Compound & Symmetry & Case & Theory & Remark & Result \\
\hline
Ta$_2$AlC MAX phase & P6$_3$/mmc & substitutional iridium impurity at the tantalum site, 1 in 16 & DFT-PBEsol & - & electronic DOS in a window of about ±0.4 eV centered on the Fermi energy 0.359 states/eV per atom \\
TiTaNb & P3m1 & neutral Ta vacancy, 27-atom cell & DFT-r2SCAN & - & average outward relaxation of the first-neighbor shell around the defect -0.053 Å; largest host-atom relaxation distance 0.299 Å \\
(001) rock-salt zirconium(III) nitride surface & Fm$\bar{3}$m & 6.8 Å film & DFT (LDA) & - & electronic DOS in a window of about ±0.2 eV centered on the Fermi energy 0.315 states/eV per atom \\
tungstenite (tungsten(IV) sulfide) & P6$_3$/mmc & substitutional magnesium impurity at the tungsten site, 1 in 8 & r2SCAN+D3(BJ) & - & unit-cell parameter a 3.216 Å; lattice constant c 12.26 Å; doped-site bond distance d$_{avg}$, averaged over the 6 nearest neighbours 2.477 Å; relative change in volume per atom 1.893 % \\
(100) ScRhCu$_2$ surface & I4/mmm & 7.3 Å film & LDA+SOC & - & electronic DOS in a window of about ±0.2 eV centered on the Fermi energy 0.411 states/eV per atom \\
Fe3Si & Fm-3m & Re substituting for Fe (next to 8 Fe), 1 in 24 & PBEsol+DMFT & - & highest long-lived on-site d-electron moment in the paramagnetic (PM) phase 2.364 Bohr magnetons; largest unscreened (instantaneous) d-shell local moment 2.623 Bohr magnetons \\
ordered InAs$_{0.75}$Sb$_{0.25}$ & P1 & substitutional selenium impurity at the antimony site, 1 in 4 & DFT-r2SCAN & doubtful & energy of substitution -0.37 eV \\
CoGaGe & - & slab model of the (110) surface, about 10 Å thick (on the ordered crystal's own axes), with Mn for the outermost Co & DFT-r2SCAN & - & electronic DOS in a window of about ±0.2 eV centered on the Fermi energy 0.546 states/eV per atom; degree of spin polarisation around E$_F$ 2.00 %; maximum local spin moment 3.790 Bohr magnetons \\
In3Al3SeSTe4 & Cm & - & HSE06+D3 & - & average volume per atom 32.1 Å³/atom \\
La2Sc2Sb2P & I4/mmm & - & PET-OMat-S (machine-learned potential) & - & K$_0$ 61 GPa \\
half-Heusler TiNiGe & F$\bar{4}$3m & - & MACE-MPA-0 (machine-learned potential) & - & minimum optical phonon frequency ω$_{min}$ at the Γ point (imaginary modes negative) 219.0 cm^-1 \\
ZrPtSSe3 & Pm & neutral Pt-on-Zr antisite, 24-atom cell & r2SCAN+D3(BJ) & - & average outward relaxation of the first-neighbor shell around the defect -0.151 Å; largest host-atom relaxation distance 0.380 Å \\